Calculated properties

DFT (r2SCAN) gives S substituting for Al at the Σ3 (111)[1-10] symmetric tilt grain boundary in CsCl-type RuAl (one solute atom per 0.62 nm²) (remark: not checked against measurements) a segregation energy from a substitutional site in bulk RuAl (negative if bound) (most stable site) of -0.52 eV.